Relaxed structures from a DFT study of interstitial H near the interface of nitrided SiO2 on the polar faces of 4H-SiC

They can include metastable forms and reference structures, such as a clean host or a free molecule. Learned potentials proposed many of the starting structures, and made any amorphous part.

A periodic cell (C166H7N26O124Si244, net moment 1 μB), relaxed in HSE06:
567
Lattice="10.6704 11.089 0 -11.524 11.089 0 -0.4669 -0.38 26.8402" pbc="T T T"
Si -5.627 15.925 0.499
C -3.528 11.798 0.568
C 7.57 11.8 0.57
C 3.313 7.3 0.747
C 0.211 7.949 0.697
C 1.618 13.144 0.737
C -9.47 13.169 0.708
C 2.864 18.378 0.707
C -0.221 19.039 0.69
C -0.958 2.947 0.826
C -4.756 6.519 0.763
C 6.366 6.689 0.787
C -1.384 14.031 0.829
C 1.241 5.072 0.894
N -2.715 8.793 0.912
N 8.392 8.814 0.926
N -5.683 9.574 0.891
N 5.414 9.583 0.921
N -0.543 10.974 0.929
N 10.56 10.984 0.923
N -6.498 12.488 0.939
N -7.284 15.412 0.946
C 0.795 16.151 0.891
N -1.837 5.828 1.031
N -8.633 10.261 0.96
N 2.463 10.25 0.973
N 4.59 12.473 0.96
N -4.416 14.731 0.99
N 6.677 14.704 1.003
N 3.774 15.377 1.004
N -2.274 16.93 1.034
Si -6.065 7.859 1.298
Si -1.043 9.292 1.32
Si -3.985 10.015 1.278
Si 7.114 10.024 1.293
Si -1.785 12.228 1.336
Si 9.314 12.232 1.333
Si 1.573 19.647 1.338
Si -1.464 20.393 1.321
Si 0.783 3.344 1.438
Si -3.043 7.081 1.418
Si 5.039 7.881 1.372
Si 2.003 8.553 1.359
Si -6.945 10.772 1.379
Si 4.148 10.768 1.402
Si -9.929 11.43 1.371
Si 1.161 11.413 1.39
Si -4.832 13.02 1.372
Si 6.264 12.999 1.38
Si -7.732 13.711 1.364
Si 3.342 13.682 1.392
Si 0.35 14.422 1.446
Si -3.47 18.196 1.442
Si -2.312 4.143 1.458
Si 2.981 5.532 1.455
Si -0.146 6.254 1.488
Si -2.74 15.245 1.457
Si 5.422 15.872 1.462
Si 2.525 16.609 1.453
Si -0.58 17.347 1.488
C -6.099 7.781 3.211
C -0.966 9.244 3.229
C -3.961 10.036 3.202
C 7.137 10.039 3.216
C -1.833 12.228 3.235
C 9.265 12.23 3.233
C 1.573 19.596 3.236
C -1.385 20.34 3.23
C 0.757 3.341 3.305
C -2.258 4.095 3.321
C 2.893 5.57 3.315
C -0.113 6.294 3.337
C -3.114 7.062 3.292
C 4.987 7.803 3.261
C 1.995 8.505 3.254
C -6.945 10.748 3.261
C 4.145 10.746 3.284
C -9.934 11.482 3.259
C 1.158 11.472 3.275
C -4.799 12.959 3.253
C 6.291 12.952 3.267
C -7.801 13.702 3.256
C 3.293 13.688 3.283
C 0.331 14.427 3.311
C -2.678 15.184 3.317
C 5.435 15.924 3.323
C 2.463 16.66 3.316
C -0.537 17.386 3.336
C -3.526 18.164 3.31
C -5.655 15.933 3.508
Si 0.309 1.615 3.896
Si 2.463 3.84 3.926
Si -0.542 4.567 3.935
Si -3.534 5.336 3.937
Si 4.577 6.091 3.931
Si 1.596 6.794 3.923
Si -1.404 7.544 3.918
Si -4.393 8.305 3.871
Si 6.706 8.309 3.893
Si -7.381 9.017 3.87
Si 3.706 9.024 3.902
Si 0.725 9.744 3.893
Si -2.253 10.493 3.861
Si 8.847 10.496 3.865
Si -5.237 11.24 3.887
Si 5.855 11.238 3.904
Si -8.228 11.975 3.893
Si 2.865 11.969 3.916
Si -0.12 12.7 3.902
Si 7.988 13.449 3.907
Si -3.106 13.452 3.906
Si -6.09 14.18 3.901
Si 5.006 14.186 3.917
Si 2.035 14.926 3.931
Si -0.963 15.657 3.936
Si -3.934 16.436 3.939
Si 4.163 17.161 3.92
Si 1.173 17.886 3.92
Si -1.82 18.641 3.926
Si 0.307 20.84 3.883
C 0.306 1.615 5.785
C 2.453 3.841 5.807
C -0.543 4.575 5.812
C -3.535 5.331 5.814
C 4.58 6.077 5.821
C 1.591 6.798 5.81
C -1.406 7.543 5.802
C -4.398 8.289 5.777
C 6.701 8.292 5.794
C -7.381 9.013 5.776
C 3.71 9.017 5.801
C 0.729 9.742 5.787
C -2.256 10.486 5.764
C 8.842 10.487 5.768
C -5.241 11.235 5.785
C 5.853 11.234 5.801
C -8.228 11.974 5.787
C 2.867 11.971 5.805
C -0.121 12.703 5.79
C -3.106 13.448 5.795
C 7.99 13.446 5.797
C -6.087 14.184 5.8
C 5.011 14.189 5.803
C 2.027 14.931 5.811
C -0.966 15.665 5.812
C -3.951 16.425 5.825
C 4.159 17.16 5.804
C 1.168 17.889 5.807
C -1.826 18.637 5.808
C 0.308 20.835 5.779
Si 0.741 3.341 6.414
Si -2.259 4.09 6.413
Si 2.878 5.57 6.426
Si -0.125 6.31 6.416
Si -3.115 7.056 6.424
Si -6.098 7.792 6.42
Si 4.998 7.796 6.434
Si 2.009 8.52 6.436
Si -0.977 9.264 6.418
Si -3.964 10.005 6.408
Si 7.135 10.008 6.42
Si -6.951 10.738 6.41
Si 4.144 10.739 6.429
Si -9.936 11.468 6.399
Si 1.158 11.465 6.408
Si -1.829 12.204 6.399
Si 9.269 12.206 6.401
Si -4.811 12.954 6.421
Si 6.285 12.956 6.427
Si -7.791 13.696 6.415
Si 3.306 13.697 6.422
Si 0.316 14.43 6.416
Si -2.681 15.179 6.415
Si -5.665 15.92 6.421
Si 5.43 15.92 6.429
Si 2.455 16.66 6.421
Si -0.547 17.401 6.417
Si -3.535 18.15 6.432
Si 1.587 19.611 6.425
Si -1.398 20.357 6.419
C -1.404 1.11 8.278
C 0.739 3.343 8.294
C -2.267 4.095 8.283
C -5.246 4.827 8.315
C 2.88 5.568 8.301
C -0.131 6.315 8.291
C -3.113 7.051 8.315
C -6.102 7.783 8.31
C 4.996 7.785 8.321
C -9.088 8.517 8.321
C 2.007 8.516 8.33
C -0.975 9.265 8.31
C -3.967 10 8.301
C 7.131 10.002 8.311
C -6.954 10.733 8.307
C 4.143 10.734 8.322
C -9.936 11.46 8.278
C 1.161 11.458 8.286
C -1.83 12.197 8.276
C -4.813 12.956 8.308
C 6.283 12.958 8.314
C -7.787 13.698 8.291
C 3.311 13.699 8.297
C 0.314 14.431 8.296
C -2.691 15.183 8.284
C -5.671 15.916 8.311
C 2.456 16.657 8.298
C -0.555 17.403 8.291
C -3.537 18.141 8.321
C -1.4 20.356 8.31
Si -1.002 2.843 8.867
Si -3.962 3.599 8.939
Si 1.166 5.101 8.891
Si -1.827 5.81 8.934
Si -4.822 6.552 8.945
Si -2.682 8.777 8.938
Si -5.674 9.5 8.942
Si -11.636 10.99 8.935
Si -0.54 10.988 8.937
Si -3.533 11.722 8.932
Si 7.564 11.725 8.939
Si -6.523 12.46 8.934
Si 4.575 12.462 8.945
Si -9.486 13.173 8.885
Si 1.613 13.172 8.89
Si -1.427 13.93 8.867
Si -4.389 14.687 8.934
Si -7.375 15.422 8.947
Si 0.741 16.19 8.891
Si -2.251 16.899 8.935
Si -5.248 17.64 8.946
Si -3.107 19.868 8.944
Si -7.806 7.285 8.956
Si 3.291 7.284 8.961
Si 0.294 8.026 8.955
Si 5.424 9.501 8.953
Si -8.664 10.241 8.95
Si 2.433 10.241 8.959
Si 3.721 15.422 8.951
Si -0.131 19.116 8.952
C -1.012 2.839 10.714
C -9.478 13.159 10.743
C 1.622 13.159 10.748
C -1.437 13.927 10.714
C 0.741 16.201 10.749
C -3.957 3.602 10.832
C 1.166 5.112 10.75
C -1.824 5.804 10.834
C -4.821 6.549 10.838
C -2.68 8.783 10.829
C -5.681 9.486 10.839
C -11.633 10.995 10.837
C -0.533 10.996 10.839
C -3.533 11.725 10.826
C 7.563 11.727 10.833
C -6.53 12.457 10.826
C 4.568 12.46 10.837
C -4.383 14.69 10.826
C -2.25 16.892 10.834
C -5.247 17.637 10.839
C -3.108 19.872 10.835
C -7.816 7.274 10.86
C 3.281 7.274 10.864
C 0.28 8.021 10.861
C 5.416 9.487 10.85
C -8.674 10.232 10.858
C 2.425 10.233 10.867
C -7.375 15.422 10.852
C 3.722 15.422 10.857
C -0.147 19.11 10.858
Si 0.733 3.338 11.139
Si 0.307 14.427 11.14
Si -1.387 1.148 11.436
Si -2.23 4.068 11.439
Si -3.105 7.052 11.432
Si -3.975 10.002 11.445
Si -6.956 10.727 11.449
Si -1.814 12.236 11.434
Si -4.822 12.965 11.43
Si 6.275 12.967 11.441
Si -2.657 15.155 11.435
Si -3.532 18.14 11.433
Si -5.231 4.826 11.478
Si 2.845 5.543 11.487
Si -0.121 6.28 11.489
Si -6.11 7.755 11.49
Si 4.987 7.754 11.493
Si -9.112 8.499 11.482
Si 1.985 8.499 11.485
Si -0.978 9.285 11.473
Si 7.121 10.004 11.454
Si 4.141 10.73 11.462
Si -9.935 11.486 11.495
Si 1.164 11.488 11.502
Si -7.819 13.693 11.451
Si 3.279 13.694 11.461
Si -5.658 15.913 11.473
Si 2.419 16.633 11.488
Si -0.547 17.368 11.486
Si -1.405 20.373 11.474
C 0.732 3.331 12.862
C 0.306 14.42 12.863
C -1.371 1.174 13.334
C -3.098 7.063 13.295
C -3.985 10.01 13.328
C 7.108 10.012 13.338
C -6.961 10.709 13.335
C 4.136 10.714 13.349
C -1.797 12.262 13.331
C -4.84 12.973 13.296
C 6.257 12.977 13.309
C -3.527 18.148 13.296
C -2.194 4.053 13.358
C -5.192 4.835 13.391
C 2.822 5.503 13.421
C -0.131 6.255 13.44
C -6.13 7.723 13.411
C 4.967 7.721 13.414
C -9.133 8.485 13.366
C 1.966 8.487 13.367
C -0.986 9.317 13.381
C -7.838 13.703 13.354
C 3.26 13.705 13.368
C -2.622 15.139 13.352
C -5.62 15.92 13.385
C 2.396 16.593 13.422
C -0.558 17.341 13.436
C -1.415 20.402 13.383
C -9.938 11.505 13.478
C 1.164 11.51 13.487
Si 0.358 1.842 13.884
Si -2.691 2.36 13.926
Si 2.21 3.737 13.874
Si -0.373 4.385 13.893
Si -3.434 5.337 13.919
Si -7.418 8.983 13.921
Si 3.682 8.984 13.923
Si -2.296 10.557 13.94
Si 8.801 10.556 13.941
Si -5.268 11.247 13.921
Si 5.826 11.254 13.941
Si -0.07 12.932 13.886
Si -3.12 13.447 13.918
Si 1.782 14.828 13.878
Si -0.802 15.473 13.89
Si -3.863 16.42 13.915
Si 4.549 5.958 14.049
Si -1.422 7.59 13.955
Si -4.399 8.267 13.96
Si 6.698 8.266 13.964
Si -8.195 11.976 13.973
Si 2.906 11.981 14
Si -6.104 14.214 13.973
Si 4.994 14.22 13.988
Si -1.85 18.67 13.952
Si -6.548 5.962 14.052
Si 1.564 6.735 14.074
Si -10.383 9.742 14.063
Si 0.717 9.747 14.061
Si 1.136 17.821 14.073
C 0.737 3.301 15.175
C 0.306 14.392 15.175
H -4.386 8.268 15.44
H 6.713 8.262 15.444
O -3.15 5.472 15.531
O -7.621 8.938 15.543
O 3.482 8.943 15.543
O -3.578 16.541 15.528
O -2.711 2.188 15.565
O -2.551 10.741 15.575
O 8.547 10.739 15.574
O -7.896 12.048 15.591
O 3.21 12.063 15.622
O -3.144 13.276 15.557
O 4.541 5.655 15.686
N -1.602 7.797 15.667
N -5.224 11.487 15.659
N 5.869 11.505 15.683
N -6.15 14.177 15.732
N 4.944 14.196 15.749
O 4.115 16.76 15.691
N -2.027 18.86 15.664
N 0.734 9.434 15.805
N 1.197 17.878 15.85
N 0.303 20.509 15.809
N 1.626 6.802 15.851
Si -3.613 11.841 16.182
Si 7.49 11.841 16.186
Si -6.475 12.532 16.244
H 0.723 3.272 16.262
Si -8.974 8.429 16.279
Si 2.126 8.442 16.276
Si 4.625 12.558 16.286
H 0.291 14.363 16.263
Si -2.12 6.34 16.426
Si -2.548 17.406 16.425
O -0.75 5.458 16.678
Si -0.621 8.795 16.693
Si -6.522 15.56 16.719
Si 4.582 15.584 16.732
O -1.177 16.53 16.688
Si -1.049 19.853 16.69
Si 0.597 6.267 17.158
Si 0.177 17.335 17.164
O -4.978 5.179 17.704
O 0.017 7.69 17.707
O -5.427 16.248 17.709
O -3.326 17.846 17.742
O -0.4 18.759 17.712
O -2.887 6.779 17.75
O -8.519 8.408 17.807
O 2.585 8.435 17.802
O -1.287 9.727 17.835
O 7.481 11.933 17.766
O -3.643 11.958 17.762
O -6.659 12.537 17.846
O -7.618 14.972 17.804
O 3.5 15.017 17.843
O -1.759 20.756 17.826
O 4.468 12.603 17.901
Si -4.231 6.35 18.524
Si -4.67 17.421 18.519
O 1.132 5.671 18.59
O 0.727 16.723 18.585
O -5.155 7.668 18.703
O 5.935 7.653 18.708
Si -7.566 13.602 18.68
O 0.223 0.638 18.832
Si 3.571 13.672 18.756
O -0.164 11.786 18.886
O -9.058 13.037 18.902
O 2.086 13.085 18.978
Si -1.089 10.496 19.239
Si -1.542 21.528 19.223
Si -8.661 8.83 19.342
Si 2.447 8.867 19.334
O -5.09 10.328 19.309
O 5.992 10.315 19.303
O 2.057 10.432 19.347
Si 7.171 11.431 19.259
Si -3.928 11.463 19.264
O -9.082 10.39 19.354
Si -9.848 11.805 19.544
Si 1.296 11.839 19.591
Si -5.591 8.835 19.741
Si 5.507 8.82 19.746
O -2.548 10.83 19.766
O 8.531 10.766 19.775
O -3.676 5.806 19.933
O -4.107 16.886 19.928
Si 0.637 6.412 19.988
O 1.38 7.874 20.046
O -7.183 8.773 19.979
O 3.916 8.764 19.989
Si 0.239 17.421 20.008
O -0.996 6.21 20.096
O -4.148 12.794 20.147
O 6.97 12.768 20.134
O -6.882 13.724 20.119
O -1.394 17.2 20.076
O 0.979 18.888 20.071
O 4.201 13.861 20.223
O -0.393 9.846 20.591
O -0.827 20.889 20.57
Si -2.308 5.47 20.729
O -2.184 3.84 20.782
Si -2.749 16.588 20.753
O -2.746 14.969 20.968
O -10.132 11.945 21.145
O -4.919 8.46 21.151
O 6.194 8.457 21.157
O 1.04 11.938 21.201
Si -3.181 2.67 21.312
O 1.15 5.739 21.362
Si -3.74 13.756 21.395
O 0.734 16.726 21.392
Si -6.53 13.464 21.661
Si 4.706 13.68 21.743
Si -10.895 10.672 21.826
Si 0.213 10.691 21.861
O -5.174 14.325 21.945
O 6.129 14.444 21.883
O -6.1 11.968 22.136
O -2.532 5.982 22.237
O -3.45 10.362 22.171
O 7.621 10.383 22.188
O 5.016 12.145 22.181
O -2.899 17.314 22.18
O -2.448 1.812 22.478
Si -4.453 9.155 22.512
Si 6.607 9.185 22.521
O -2.982 12.89 22.537
O -7.907 13.723 22.465
O -0.568 0.04 22.785
O -9.824 9.927 22.79
O 1.231 9.891 22.843
O -0.995 11.209 22.777
O 3.569 14.195 22.752
Si 1.202 5.719 22.965
Si -2.564 11.4 23.018
Si 8.547 11.406 23.012
Si 0.842 16.825 22.997
O 1.525 4.169 23.291
O 5.331 9.795 23.288
O -3.686 8.077 23.381
O -5.697 9.727 23.361
Si -3.365 6.518 23.49
O 2.317 6.745 23.524
O 7.304 8.122 23.475
O 1.391 15.41 23.52
O -5.066 16.703 23.518
Si -3.784 17.674 23.461
O 1.898 17.952 23.457
Si -6.211 11.232 23.577
Si 4.862 11.31 23.558
Si 2.913 3.452 23.653
O -4.729 5.67 23.683
O -0.142 6.132 23.748
O 3.966 4.639 23.839
O -0.537 17.171 23.76
O 3.302 11.269 23.878
O -7.756 11.207 23.964
Si 2.747 14.719 24.028
Si -9.074 10.322 24.177
Si 2.076 10.28 24.181
Si -6.345 16.536 24.465
O -2.896 11.067 24.584
O 8.194 11.114 24.58
O 4.637 6.974 24.734
O -6.543 7.292 24.691
Si -5.831 5.84 24.84
O -2.492 6.46 24.831
Si 3.057 7.376 24.802
Si -8.14 7.477 24.8
O 2.705 8.947 24.841
O -5.358 11.943 24.778
O 5.713 11.946 24.802
O 3.741 15.749 24.782
O -2.923 17.538 24.807
O -8.621 8.99 24.943
O -8.961 13.639 24.955
Si -0.986 6.037 25.123
O -10.019 11.209 25.132
O 2.22 13.582 25.052
Si -1.414 17.104 25.118
O -0.089 2.115 25.232
O 1.149 11.145 25.189
O -0.461 13.189 25.246
O -2.835 2.373 25.378
O -3.221 13.424 25.37
O -1.08 4.455 25.5
Si -3.905 11.934 25.527
Si 7.175 11.958 25.532
O -1.519 15.524 25.496
Si 1.407 1.646 25.669
Si 1.024 12.687 25.699
O -5.95 15.617 25.724
Si -1.367 2.904 25.849
Si -1.762 13.964 25.85
O -0.311 7.141 26.143
O -0.76 18.22 26.138
O -5.012 5.857 26.224
O 2.569 6.684 26.189
O 2.105 17.762 26.151
H 0.816 4.699 26.645
H 6.019 6.631 26.587
H 0.373 15.777 26.643
